formula; space group; system; functional; remark; result
rutile titania; P4_2/mnm, #136; pair made of gallium incorporated on the titanium sublattice and a hydrogen interstitial (Ga_{Ti}–H_{i}), charge -1, spin 1/2, about C1 symmetry, nucleus: Ti with 6 O at 1.95 to 2.04 Å, with the most spin; PBEsol on HSE06 geometries; not checked against measurements; nuclear quadrupole coupling constant C_Q of ⁴⁷Ti 0.59 MHz
ordered Hf0.5Zr0.5O2; Pc, #7; pair made of titanium incorporated on the hafnium sublattice and a hydrogen interstitial (Ti_{Hf}–H_{i}), polar orthorhombic phase, Hf and Zr in alternate (001) planes, charge -3, spin 1, about C1 symmetry, nucleus: Ti with 7 O at 2.18 to 2.42 Å, part of the defect and with the most spin; HSE06; not checked against measurements; "nuclear quadrupole coupling constant C_Q of ⁴⁷Ti -25.5 MHz; asymmetry of the EFG tensor 0.80"
monoclinic gallia; -; pair made of aluminum incorporated on the gallium sublattice and titanium incorporated on the gallium sublattice (Al_{Ga}–Ti_{Ga}), charge 0, spin 1/2, on the Ga site with 6 O at a mean 2.00 Å and the Ga site with 6 O at a mean 2.00 Å, about C1 symmetry, nucleus: Ti with 6 O at 1.96 to 2.15 Å, part of the defect and with the most spin; PBEsol on HSE06 geometries; not checked against measurements; nuclear quadrupole coupling constant C_Q of ⁴⁷Ti 17.6 MHz
monoclinic zirconium oxide; -; pair made of fluorine incorporated on the oxygen sublattice and titanium incorporated on the zirconium sublattice (F_{O}–Ti_{Zr}), charge -1, spin 1, on the O site with 3 Zr at a mean 2.09 Å, about C1 symmetry, nucleus: Ti with 6 O at 2.14 to 2.29 Å and 1 F at 2.20 Å, part of the defect and with the most spin; DD-PBE0 on HSE06 geometries; not checked against measurements; nuclear quadrupole coupling constant C_Q of ⁴⁷Ti 19.7 MHz